Simulation summary

Crystal; Symmetry; Functional; Theoretical Vickers hardness (H_v, empirical model) [GPa]; Speed of sound (longitudinal, polycrystalline) [km/s]; Aggregate shear-wave velocity V_S [km/s]; Debye temperature from elastic constants [K]
ordered GaSb0.25As0.75; #215; PET-OMAD-S (machine-learned potential); 5.392; 4.472; 2.576; 294.7
Al4AsP3; P-43m; PBEsol; 6.662; 7.224; 4.028; 483.6